formula; space group; system; functional; remark; result
amorphous SiO₂ with 4.1×10¹⁴ OH/cm²; -; "reaction [C4H7O2]* + Ru(EtCp)2 → EtCp* + [C4H7O2]Ru(EtCp) (Ru(EtCp)2 = bis(ethylcyclopentadienyl)ruthenium) at a full inhibitor layer of butanoic acid (bound by nPrCOOH + OH* → C4H7O2* + H2O; 3.4 per nm²), less one molecule per cell,, lateral cell area 1.45 nm², under 10 Pa of gas"; transition-state theory on optB88-vdW//r²SCAN+rVV10; "not checked against measurements; from a constrained structure, not a true saddle; one patch of a glass that a learned potential made; the slab has a lower form; with estimated vibrations"; lg(k/s⁻¹) for the reaction starting from the adsorbed state, 250 °C -25.7
amorphous InGaZnO₄ cooled from the melt at 270 K/ps; -; "In atom (bonded to 5 O; 3.04 Å from the defect) at an O vacancy (charge 0; the missing O was bonded to 1 In, 1 Ga and 1 Zn; nearest metals Ga at 1.6 Å, In at 2.4 Å, Zn at 2.5 Å, Zn at 2.8 Å and In at 3.0 Å)"; HSE06 on r²SCAN geometries; "such values missed their lab check, which had only other elements; a learned potential made the glass; it may ionize in a larger cell"; quadrupole coupling constant C_Q of ¹¹⁵In -206 MHz
fluorinated monoclinic HfO2(-111), with 18.3 F per nm²; -; "C atom (bonded to 3 H and C; one of 2 alike) of intact adsorbed iPrOH, coverage 0.76 per nm²"; r²SCAN on r²SCAN+rVV10 geometries; "the surface is metastable, as it has a lower form; a bond of the surface opens"; "Bader effective charge of carbon in the ground state -0.04 e; Bader charge on core-ionised C, counting the hole's positive charge -1.09 e; screening electrons gained by the adsorbate with the core hole (Bader count, which overstates charge transfer) 0.08"
amorphous Al₂O₃ with 7.2×10¹⁴ OH/cm²; -; "reaction C4H4N* + H* → pyrrole at a full inhibitor layer of pyrrole (bound by pyrrole + OH* → C4H4N* + H2O; 2.7 per nm²), 1.11 nm² supercell"; transition-state theory on HSE06-D3(BJ)//r²SCAN+rVV10; "r2SCAN+rVV10 missed its lab check on layers' densities and losses; one patch of a glass that a learned potential made; the slab has a lower form"; "Arrhenius Ea,fwd at 250 °C 0.56 eV; log10(kf/s⁻¹) at 250 °C 7.7; log10(k_rev/s⁻¹) at 250 °C 6.1; Arrhenius activation energy for desorption of the gaseous product at 250 °C 0.58 eV; log10 of the rate coefficient for desorption of the gaseous product in s⁻¹ at 250 °C 10.2"
Mo on an outer site of N in free-standing monolayer MoSi2N4; -; -; HSE06; such sites, shapes and spins missed their lab check; "net magnetic moment from spin at q = 0 3 μ_B; net magnetic moment from spin at q = -1 2 μ_B"
HfZrO4; Pc; interstitial N, polar orthorhombic phase, Hf and Zr in alternate (001) planes, charge +2, spin 1/2, about C1 symmetry, nucleus: Hf with 7 O at 1.97 to 2.27 Å and 1 N at 2.37 Å, 2.37 Å from the atom with the most spin; HSE06; the isotropic part lacks core polarization; "principal component of A(¹⁷⁷Hf) with the smallest absolute value -4.43 MHz; ¹⁷⁷Hf principal hyperfine coupling constant (middle by magnitude) -10.6 MHz; ¹⁷⁷Hf A-tensor eigenvalue of largest magnitude -12.1 MHz"
gas-phase dissociation ZrCpCl2⁻ → ZrCpCl + Cl⁻; -; -; ωB97M-V//ωB97X-D3(BJ); "not checked against measurements; a ground state's spin is unsure"; fragmentation energy at 0 K 2.51 eV
amorphous TiO₂ with 4.1×10¹⁴ OH/cm²; -; reaction MoCp2H2 → MoH(C5H5)2* + H* (MoCp2H2 = bis(cyclopentadienyl)dihydridomolybdenum), 1.46 nm² supercell; HSE06-D3(BJ)//r²SCAN+rVV10; "not checked against measurements; one patch of a glass that a learned potential made"; ΔE_rxn (separated reactants → adsorbed products) -0.03 eV
ZrO₂:(Y,W) in the polar Pca2₁ phase, on 12.5% and 6.25% of cation sites respectively; -; unstressed, one Zr₂₆Y₄W₂O₆₄ special quasi-random structure, single-domain, long axis labelled 1, positive 3 along the polarization relative to the fluorite parent phase; r²SCAN; not checked against measurements; "elastic constant C11 287 GPa; elastic constant C22 344 GPa; elastic constant C33 349 GPa; elastic constant C23 114 GPa; elastic constant C13 83 GPa; elastic constant C12 107 GPa"
clean TiN (100) facet; -; "reaction MoF6 → MoF6* (between the inhibitors) at a full inhibitor layer of ethanol (bound by EtOH → C2H5O* + ½ H2; 6.7 per nm²), 1.78 nm² supercell"; rev-vdW-DF2//r²SCAN+rVV10; not checked against measurements; ΔE_rxn (separated reactants → adsorbed products) -1.38 eV
reaction CH₃CC* + O* → CH₂CC* + OH* on the Mo(321) surface; -; -; r²SCAN+rVV10//rev-vdW-DF2; the same calculation in rev-vdW-DF2 missed its lab check; transition-state energy relative to the separately adsorbed reactants 1.55 eV
the aqueous cleavage of the Si-O bond of Si(OSiH3)2F-OSiH3 (a cluster model of SiO2) by OH⁻; -; 3 further explicit waters, etchant at 1 mol/L, associative path; PBE0-D3(BJ)/SMD//B3LYP-D4; this method missed its lab check; "G_rel of the reactant complex (RC) at 25 °C, with the infinitely separated reactants set to zero 38.0 kJ/mol; ΔG of the adduct intermediate with respect to the separate reactants at 25 °C -18.5 kJ/mol; G_rel(TS2) at 25 °C (Si–O bond rupture, isolated reactants = 0) 26.4 kJ/mol; relative free energy of the product complex (PC) at 25 °C, with the sum of the isolated reactants set to zero -20.0 kJ/mol"
Si(111), with one CH3 on each top Si atom; -; etch step (*Si)3Si(CH3) + HF(g) + HF(g) → (*Si)2SiF(CH3) + *SiH + HF(g) (HF breaking the Si-Si back bond, with a second HF as the proton's relay), 1.15 nm² cell; r²SCAN+rVV10; "not checked against measurements; a better way to the gas may need less"; energy required to desorb the volatile reaction product 0.35 eV
scission of surface-bound SiH₂CH₃ into surface-bound CH₃ and SiH₂ on Ru(0001); -; -; r²SCAN+rVV10//rev-vdW-DF2; "the same calculation in rev-vdW-DF2 missed its lab check; a bond is so stretched that an adsorbate may be little more than its pieces; the barrier may be far too high, as the path may not begin at the reactant's lowest pose"; energy barrier for the surface reaction from the adsorbed initial state 1.12 eV
a vacancy of O at the 180° domain wall on (100) in tetragonal PbTiO3; -; with a and b clamped to SrTiO3, charge +2, defect at (0.5, 0, 0.5) of the non-polar parent's cell, one defect per 65 Å² of wall, wall moving held flat; PBEsol on r²SCAN+rVV10 geometries; "not checked against measurements; uncorrected for its images' field, which can attract the wall"; "domain-wall step barrier through the defect, easier direction 0.417 eV; energy barrier for the DW to step through the point defect, hard direction of motion 0.417 eV; ΔE_barrier for the DW to pass the defect, overall, easier direction 0.539 eV; Ea for domain-wall motion past the defect (overall, hard direction) 0.539 eV"
a-In–Ga–Zn–O with cation ratio In:Ga:Zn = 4:1:1; -; "In atom (with a share of the trapped electrons; neighbours O at 2.12, 2.16, 2.22 and 2.35 Å; nearest metal In at 2.86 Å; 1.89 Å from the defect) at an O vacancy (charge 0; the missing O was bonded to 3 In; nearest metals In at 1.5 Å, In at 1.9 Å, In at 2.9 Å, In at 3.5 Å and In at 3.7 Å)"; HSE06 ΔSCF on r²SCAN geometries; "not checked against measurements; a learned potential made the glass; the structure isn't a minimum in HSE06"; In 3d binding energy relative to the average for indium in the defect-free film -0.21 eV